According to r2SCAN+rVV10, the reaction Si-N + H2 → Si-H + H-N of one molecule with one Si-N bond in SiOCN (amorphous, 11 at% H, model formula Si40O40N18C10H14) (at one 1.73 Å bond picked as typical, with the attacked Si bonded to 2 O, 1 N and 1 C, and the leaving N to 3 Si at angles of 116° and 118° to the bond, with the molecule beside it, before it reacts) (remark: the glass is a bond-switching model) has an attacked-Si Bader charge of 3.09 e, a Bader charge on the leaving N atom of -2.32 e, a partial charge (Bader) on the attacking H of the molecule of 0.01 e and a net Bader charge on the transferring H of -0.01 e. According to RPBE on r2SCAN+rVV10 geometries, one Sn atom on free-standing monolayer h-BN with a four-atom hole (one B and its three neighbours) (remark: not checked against measurements; a trap on the path costs more to leave; assumes that the spin changes freely) has a through-plane migration barrier across the sheet from the landing site of 1.68 eV. According to HSE06, O on P's site in In4AsP3 (P-43m) (an ordered alloy) has a minimum O–In interatomic distance in charge state +1 of 2.34 Å, an off-centre displacement of the O atom at charge +1 of 0.01 Å, a minimum O–In interatomic distance in charge state 0 of 2.30 Å, an off-centre displacement of the O atom at charge 0 of 0.00 Å, a minimum O–In interatomic distance in charge state -1 of 2.09 Å and an off-centre displacement of the O atom at charge -1 of 0.66 Å. According to HSE06-D3//r2SCAN+rVV10, BCl3 on the (0001) face of β-Si3N4 with surface densities of 6.0 nm⁻² F and 6.0 nm⁻² NH (intact molecule, surface coverage 0.67 nm^-2) (remark: not checked against measurements) has an adsorption energy (negative if bound) of -0.42 eV. According to r2SCAN ΔSCF on r2SCAN+rVV10 geometries, a Hf atom (in Cl2Hf; bonded to 2 Cl, and to 3 O of the surface) of the adsorbed product of the step HfCl3* → HfCl2* + Cl* (earlier: HfCl4 dissociates at its bond to Cl) on bare monoclinic ZrO2(-111) (coverage 0.75 per nm²) (remark: not checked against measurements; the product may have lower forms; less sure for a transition metal in a compound) has a shift in Hf 4f7/2 core ionisation energy relative to hafnium attached to 4 Cl in HfCl4 gas of -2.34 eV, a Hf 4f7/2 initial-state shift vs. Hf bound to 4 Cl in HfCl4(g) of -1.13 eV and a final-state contribution to the Hf 4f7/2 core-level shift relative to Hf bonded to 4 Cl in gas-phase HfCl4 of -1.21 eV. At the r2SCAN + Boltzmann transport with a constant mean free path level, SrAu2Sn2 (P4/nmm) (r2SCAN structure) (remark: not checked against measurements) shows a Δρ⊥/ρ0 (orbital, averaged over three axes, Bλ = 100 T·nm) of 3.1 %, a Δρ⊥/ρ0 (orbital, averaged over three axes, Bλ = 1000 T·nm) of 65 %, a longitudinal orbital magnetoresistance Δρ/ρ at Bℓ = 100 T nm, averaged over three axes of 1.3 % and a longitudinal orbital magnetoresistance Δρ/ρ at Bℓ = 1000 T nm, averaged over three axes of 19 %. At the HSE06 ΔSCF on r2SCAN+rVV10 geometries level, an N atom (in F2N; bonded to 2 F, and to C of the surface) of reacted NF3 (split into CH3F2N (with CH3 from the slab, with no bond to the surface) and F (on Si)) on SiO2 (amorphous, Si-CH3 coverage 4.1 nm⁻²) (areal coverage of 0.69 per square nanometer) (remark: its lab check passed, but had no case like this; one small patch, and a learned potential made the glass; other products may be lower) shows a N 1s core-level binding energy (CLBE, from the surface's pre-adsorption vacuum level, aligned to one measured peak) of 410.06 eV. At the LAK + Boltzmann transport with a constant mean free path level, YGa6 (P4/nbm) (r2SCAN structure) (remark: the same calculation in r2SCAN missed its lab check; so anisotropic that a polycrystal's value can lie far from the mean) shows a normal Hall coefficient at 295 K (low field along a, negative for n-type conduction) of -5.18 ×10⁻¹⁰ m³/C, a low-field ordinary Hall coefficient RH at 295 K for B ∥ c of 0.296 ×10⁻¹⁰ m³/C and a direction-averaged ordinary low-field Hall coefficient RH at 295 K (negative for electrons) of -3.36 ×10⁻¹⁰ m³/C. At the ωB97X-D3(BJ) level, gaseous Al(iBu)3 (name: triisobutylaluminium (TIBA)) shows a center-to-ligand Al-C separation of 1.964 Å and a carbon–aluminum–carbon angle of 120 degrees. According to rev-vdW-DF2//r2SCAN+rVV10, Si(nPr)Cl3 adsorbed on bare α-MoO3(010) (intact molecule, surface coverage 0.77 nm^-2) (remark: not checked against measurements) has an adsorption energy (negative if bound) of -0.34 eV. According to HSE06, interstitial H atom in the vicinity of the a-HfO2/a-InGa3Zn2O8 interface (z = 4.9 Å into a-InGa3Zn2O8 (z = 0 at interface 1), nearest bonded atoms 1 O at q = +1, 1 Ga and 1 Zn at q = -1) (remark: one site in one model; its depth differs with its charge) has a total spin magnetisation in charge state +1 of 0.00 Bohr magnetons, a nearest-neighbour distance of the H atom (H–O), q = +1 of 0.970 Å and a partial charge of the hydrogen atom from intrinsic atomic orbitals, charge state +1 of 0.38 e. According to rev-vdW-DF2//r2SCAN+rVV10, the reaction Y(hfac)* + F* + Hhfac(g) → Y(hfac)2* + HF(g) at a top Y atom (originally bonded to 8 F) on YF3 (010) surface (surface area of 1.66 nm² per cell) (remark: not checked against measurements; a state may be metastable) has a reaction energy of the ligand uptake step of 0.05 eV. At the r2SCAN+rVV10 level, tetragonal (P42/nmc) ZrO2:Ca with Ca at a cation-site fraction of 6.25% and compensating V_O at an O-site fraction of 3.12% (lattice-matched to the polar phase's (111) plane under +2% biaxial strain, own minimum-energy orientation, cation disorder from a single Zr30Ca2O62 SQS) (remark: this method missed its lab check; the tetragonal cell is distorted, and is tetragonal only on average) shows an average clamped static dielectric constant of 33.4, an out-of-plane static dielectric constant (constant strain, fourfold axis ~55° from the surface normal) of 26.3, a lowest principal low-frequency permittivity at constant strain, electronic plus ionic of 23.9, an intermediate principal value of the clamped static dielectric tensor of 28.6 and a highest principal component of the static clamped-strain permittivity of 47.8. According to RPBE, C (Fd-3m) (in compression along [100], other stresses relaxed) has a true compressive stress at 0.8% compression of 8.08 GPa, a true compressive stress at 2% compression of 20.4 GPa, a true compressive stress at 4% compression of 41.2 GPa, a true compressive stress at 6% compression of 62.3 GPa, a true compressive stress at 8% compression of 83.5 GPa and a true compressive stress at 10% compression of 104.5 GPa. At the RPBE level, pseudomorphic Zn on Pd(110) (remark: the same calculation in r2SCAN+rVV10 missed its lab check on wetting; the slab's magnetism may be an artefact) shows a formation energy per atom of monolayer 2 relative to the unstrained bulk metal of 0.10 eV. At the RPBE//r2SCAN+rVV10 level, the etch step *NH2 + *NH → *N + NH3(g) (NH3 forming from NH2 and a neighbouring NH; once the site has reacted with 3 HF) on bare GaN(10-10) (0.99 nm² cell) (remark: not checked against measurements; a better way to the gas may need less; the initial surface may have a lower form) shows a maximum energy increase from any state to any later state along the reaction path, counting desorption of 3.09 eV.